DFT results

HSE06 on r2SCAN geometries run on amorphous-phase InGaZnO4, In atom (bonded to 5 O; to 6 O without the defect; 2.43 Å from the defect) at an O vacancy holding one H (charge +1; as H on metal; the missing O was bonded to 3 In and 1 Zn; nearest metals Zn at 1.9 Å, In at 2.0 Å, In at 2.4 Å, In at 2.4 Å and Ga at 3.5 Å) (remark: such values missed their lab check, which had only other elements; a learned potential made the glass) finished: ¹¹⁵In C_Q = -209 MHz